Computed values

rhombohedral KScTe₂ (space group R-3m); r2SCAN+D3(BJ)-ATM; calculated smallest direct gap 1.613 eV
triclinic InPS₃Se (space group P1), +1.5% uniaxial strain parallel to [001]; evGW@r2SCAN; calculated smallest direct gap 4.051 eV